DFT results

AM05 gives a neutral Ti-on-Co antisite in TiCoSn (P63/mmc) (36-atom cell, from the pure elements) (remark: doubtful: it includes the strain energy of another functional's geometry) an energy of formation of 0.32 eV. DFT (r2SCAN) predicts that a neutral As-on-P antisite defect (next to 4 In) in monoclinic Al₃In₅P₃As₅ (Pm, no. 6) (32-atom supercell, elemental reference states) has an energy of formation of 0.08 eV. rev-vdW-DF2 predicts that a neutral Sn-on-Pt antisite (site 2 of 2) in La5Pt2Sn (Fmmm) (32-atom cell, from the pure elements) (remark: doubtful: it includes the strain energy of another functional's geometry) has an energy of formation of 1.07 eV. DFT-PBEsol predicts that a neutral Bi-on-La antisite in LaBiO3 (R-3) (30-atom cell, from the pure elements) has an energy of formation of 5.62 eV. hybrid DFT (HSE06) predicts that a neutral Ge-on-Al antisite in BaAlGe (P63/mmc) (48-atom cell, from the pure elements) (remark: doubtful: it includes the strain energy of another functional's geometry) has an energy of formation of 0.00 eV. DFT (LDA) predicts that the neutral Te vacancy in orthorhombic In₂STe₂ (Fdd2, no. 43) (30-atom supercell, elemental reference states) has an energy of formation of 0.98 eV. WC gives a neutral Y-on-La antisite defect in hexagonal YLaO₃ (P6̄m2, no. 187) (45-atom supercell, elemental reference states) (remark: doubtful: it includes the strain energy of another functional's geometry) an energy of formation of -0.34 eV. DFT-PBEsol predicts that a neutral Pt interstitial in SrMg2PtGe (I4mm) (25-atom cell, from the pure elements) has an energy of formation of 0.07 eV.